Computed values

compound	case	method	remark	assigned motion's contribution to the vibrational band [%]
α-cristobalite SiO2(101) with 4.9 single silanols per nm²	band of the rock of CH2 bonded to two C (mixed with the rock of CH3 bonded to C; one mode per cell) at the reacting site after the step O-H* + Ru(EtCp)(dmpd) → O-Ru(EtCp)* + Hdmpd (dmpd = 2,4-dimethylpentadienyl), 1.6 nm² cell	r2SCAN+rVV10	the product may have lower forms	48